When triclinic In2Ba4Te3Se5 (P1) is calculated with PET-OMAD-S (machine-learned potential) (remark: doubtful: the cell and its end members may not have kept one structure), the enthalpy of mixing ΔH_mix from the P21/m end members Ba2InTe4 and Ba2InSe4 is 9.580 meV atom⁻¹.